First-principles data

orthorhombic Ti6VIr5 (Cmmm, #65) / r2SCAN / Fermi-level DOS projected onto Ti 3d orbitals (per eV per Ti atom): 0.48 / Fermi-level DOS projected onto V 3d orbitals (per eV per V atom): 0.36 / Fermi-level DOS projected onto Ir 5d orbitals (per eV per Ir atom): 0.29
rhombohedral Li4PmTm3Se8 (R-3m, #166) / r2SCAN shifted to the HSE06 gap / ordinary refractive index at 589 nm: 2.70 / refractive index for 589 nm light polarised parallel to the c-axis: 2.54
Mg2Rh2In3 (C2/m) / r2SCAN / ε_1 at 633 nm: -1.8 / ε″(633 nm): 17
La4GeBiSe2 (P2/m) / r2SCAN+rVV10 / interband imaginary permittivity ε″ at 3 eV: 8.2 / interband imaginary permittivity ε″ at 5 eV: 8.3
Fe2Pd3Pt3 (Pmmm) / r2SCAN / d(log moment)/d(log volume): 0.22 / bulk modulus B: 217 GPa
rhombohedral Sr3CdRhO6 (R-3c, #167) / r2SCAN / average Sr Bader charge: 1.59 e / average Cd Bader charge: 1.18 e / average Rh Bader charge: 1.49 e / average O Bader charge: -1.24 e
cubic ScNiIrSn (F-43m, #216) / r2SCAN / average Sc Bader charge: 1.57 e / average Ni Bader charge: -0.31 e / average Ir Bader charge: -1.66 e / average Sn Bader charge: 0.40 e
Tl2SeCl6 (Fm-3m) / r2SCAN+rVV10 / average Tl Bader charge: 0.80 e / average Se Bader charge: 1.27 e / average Cl Bader charge: -0.48 e
orthorhombic La2YBi3 (Immm, #71) / HSE06 / computed fundamental gap including spin–orbit effects: 0.00 eV
SrYSn6 (P4/mmm) / r2SCAN / interband imaginary permittivity ε″ at 0.5 eV: 110 / interband imaginary permittivity ε″ at 0.75 eV: 80 / interband imaginary permittivity ε″ at 1 eV: 69 / interband imaginary permittivity ε″ at 1.25 eV: 51 / interband imaginary permittivity ε″ at 1.5 eV: 39 / interband imaginary permittivity ε″ at 2 eV: 20
orthorhombic Zr3NiIr2ZnIn2 (Amm2, #38) / r2SCAN / computed fundamental gap including spin–orbit effects: 0.00 eV
monoclinic Cs2CrNp2S6 (C2/m, #12) / r2SCAN+rVV10 / nearest-neighbour bond length d(Cr–S): 2.49 Å / nearest-neighbour bond length d(Np–S): 2.73 Å / nearest-neighbour bond length d(Cs–S): 3.44 Å
trigonal Sr2YbS3 (P-3m1, #164) / r2SCAN+rVV10 / average Bader volume of Sr: 18.4 Å³ / average Bader volume of Yb: 16.3 Å³ / average Bader volume of S: 32.5 Å³
hexagonal V2CSb (P6_3/mmc, #194) / r2SCAN / per-atom electron population of the occupied Sb(5p) states: 3.5 / band center ε_5p − E_F of occupied Sb states: -4.22 eV
triclinic C8H5N4NaO4 (P-1, #2) / r2SCAN+rVV10 / average Bader volume of Na: 8.4 Å³ / average Bader volume of C: 8.1 Å³ / average Bader volume of O: 19.3 Å³ / average Bader volume of N: 19.9 Å³ / average Bader volume of H: 2.3 Å³
monoclinic La5Te6 (C2/m, #12) / r2SCAN+rVV10 / C44: 39.0 GPa / C55: 39.8 GPa / C66: 25.8 GPa / C15: -20.5 GPa / C25: 17.9 GPa / C35: -1.1 GPa
orthorhombic In5SnBi2 (Pbam, #55) / r2SCAN+rVV10 / interband imaginary permittivity ε″ at 0.5 eV: 195 / interband imaginary permittivity ε″ at 0.75 eV: 108 / interband imaginary permittivity ε″ at 1 eV: 79 / interband imaginary permittivity ε″ at 1.25 eV: 56 / interband imaginary permittivity ε″ at 1.5 eV: 39 / interband imaginary permittivity ε″ at 2 eV: 24
trigonal Hf10Ga6N (P-31m, #162) / r2SCAN / N(E_F) with SOC: 0.77 per eV per atom
monoclinic Sn4Te2SeS (P2/m, #10) / r2SCAN+rVV10 / reflectivity at 450 nm: 68 % / reflectivity at 550 nm: 68 % / reflectivity at 633 nm: 70 % / reflectivity at 650 nm: 69 %
cubic WCr3 (Fm-3m, #225) / r2SCAN / enthalpy of formation: 0.13 eV atom⁻¹
orthorhombic Rh2VSi (Cmcm, #63) / r2SCAN / G-modulus: 105 GPa / modulus of elasticity in tension: 272 GPa / Poisson coefficient: 0.30 / ρ: 8.83 g cm⁻³ / bulk modulus B: 223 GPa / universal anisotropy: 0.14
orthorhombic CrPd5Au6 (Immm, #71) / r2SCAN / N(E_F) with SOC: 0.48 per eV per atom
cubic Ba2Sr6PdAu (Fm-3m, #225) / r2SCAN / G-modulus: 10.8 GPa / modulus of elasticity in tension: 27.3 GPa / Poisson coefficient: 0.26 / ρ: 3.84 g cm⁻³ / bulk modulus B: 18.8 GPa / universal anisotropy: 0.09
PuIrSn (P-62m) / r2SCAN / magnetic moment: 0.00 μB/atom